GeSi2C2Sn (P3m1), neutral Ge vacancy, 24-atom cell | GGA-PBEsol | density of electronic states g(E) within roughly 0.4 eV on either side of the Fermi level: 0.170 states/eV per atom
zinc blende SnC | GGA-PBEsol | mean atomic volume: 15.9 Å³ per atom
K3P (P63/mmc), (0001) surface, 14.6 Å film | PET-OMat-S (machine-learned potential) | E_surf: 0.19 J m⁻²
(100)-oriented tetragonal ZnSrNF surface (P4/nmm, no. 129), 3.7 Å thin film | GGA-PBE | ionization energy: 2.99 eV
(100)-oriented orthorhombic cadmium mercury sulfide CdHg4S5 surface (Imm2, no. 44), 6.2 Å thin film | r²SCAN | electron affinity (EA): 4.51 eV
orthorhombic AlIn4PAs4 (Imm2, no. 44) | DFT-LDA (remark: doubtful: it includes the strain energy of another functional's geometry) | ΔHf: -0.26 eV/atom
GaAl5N6 (Cm) | r²SCAN | theoretical band gap: 4.16 eV
VMoCo2Si2 (P-4m2) | PET-OMat-S (machine-learned potential) | formation energy referenced to the F-43m phases of VCoSi and MoCoSi: -30.49 meV per atom
(010)-oriented orthorhombic tin silicide SnSi5 surface (Imm2, no. 44), 5.9 Å thick hydrogen-passivated film | GGA-PBE (remark: doubtful: it includes the strain energy of another functional's geometry) | surface energy γ relative to the bulk crystal and gas-phase H2: 0.142 J m⁻²
(010)-oriented monoclinic Pb4SSeTe2 surface (C2/m, no. 12), 6.6 Å thin film | r²SCAN | WF: 4.41 eV
ZrHf2Se4S2, free-standing 2D crystal | HSE06@PBE | electron affinity (EA): 4.67 eV
AlGa2B3P6 (Cm) | r²SCAN (remark: doubtful: it includes the strain energy of another functional's geometry) | formation energy referenced to the R3m phases of GaBP2 and AlBP2: -0.105 meV per atom